Q: What does LAK give for Mg2Pt6B (Fm-3m)?
A: The density of states within about 0.4 eV of the Fermi energy is 0.481 states/eV per atom.

Task: estimate the DFT-PBEsol result for Fe6Co5Ni (P-3m1) (remark: without LO-TO splitting).
Answer: maximum zone-center phonon frequency (no LO-TO splitting) 273 cm-1

Task: estimate the DFT-HSE06 result for HfTi3Cr2Si4 (Amm2).
Answer: heat of formation -0.5 eV per atom

Q: What does HSE06+D3 give for a two-dimensional (2D) nanosheet of ordered Zr0.5Ti0.5S2 (P2/m) (1 monolayer)?
A: The mean distance to the closest neighbouring atom is 2.450 angstrom, the separation of the outermost nuclei along the surface normal is 2.881 angstrom, the lattice parameter a is 3.536 angstrom and the lattice parameter b is 6.127 angstrom.

Task: estimate the DFT-PBEsol result for the (100) surface of SrAuBi2 (P4/nmm) (4.7 Å film).
Answer: specific surface energy 0.5 J m-2

Task: estimate the DFT-HSE06 result for gallium on the aluminum site (Ga_{Al}) (site 1 of 2) in Al4Hf2ZrC6 (R-3m) (1 of 16 replaced).
Answer: density of states within about 0.4 eV of the Fermi energy 0.089 states/eV per atom

Task: estimate the r2SCAN+rVV10 result for Ga substituting for Be in Sr3BeN2O (P4/mmm) (1 in 4).
Answer: total spin moment ms of the cell 0.926 μB and largest atomic spin magnetic moment 0.029 μB

Q: What does DFT-HSE06 give for TaH2 (Fm-3m) (remark: doubtful: it includes the strain energy of another functional's geometry)?
A: The heat of formation is -0.1 eV per atom.

Task: estimate the DFT-PBEsol result for a neutral Te vacancy in Y2O2Te (I4/mmm) (25-atom cell).
Answer: calculated widest DOS gap near the Fermi level EF 1.694 eV and calculated energy gap between occupied and unoccupied states 0.042 eV

Task: estimate the DFT-r2SCAN result for the (100) surface of TiNbSb (I4mm) (5.3 Å thick film).
Answer: work function 3.6 eV

Task: estimate the DFT-HSE06 result for a neutral boron vacancy (V_{B}) (next to 2 As and 2 P) in B4P2AsSb (P-4m2) (32-atom host supercell).
Answer: calculated energy gap between occupied and unoccupied states 0.000 eV

Q: What does TPSS give for Cu2ZnGeS2Te2 (Fmm2)?
A: The density of states within about 0.4 eV of the Fermi energy is 0.139 states/eV per atom.

Task: estimate the HLE17 result for BeZn2SSe2 (Imm2).
Answer: conduction-band effective mass 0.22 m0

Task: estimate the SevenNet-l3i5+D3(BJ) (machine-learned potential) result for Mg4NiO5 (C2/m).
Answer: mean atomic volume 9 Å3/atom

Task: estimate the DFT-HSE06 result for hydrogen on the oxygen site (H_{O}) in spinel Mg2SiO4 (1 of 32 replaced).
Answer: calculated widest DOS gap near the Fermi level EF 4.803 eV, calculated energy gap between occupied and unoccupied states 2.030 eV, total spin moment ms of the cell 1 μB and largest atomic spin magnetic moment 0.046 μB
When undoped Mg2SiO4 (forsterite, Pnma) is measured, the band gap is 8.4 eV (single crystal).

Task: estimate the DFT-HSE06 result for the (110) surface of CaY2Ru (P4/mmm) (9.6 Å film).
Answer: work function 3.1 eV